Computed values

MACE-MPA-0 (machine-learned potential) gives Ti3Co2PdSi3 in Amm2 an enthalpy of formation of -0.80 eV/atom.
HSE06 gives orthorhombic Au4AgIn in Cmmm, No. 65 an enthalpy of formation of -0.11 eV/atom.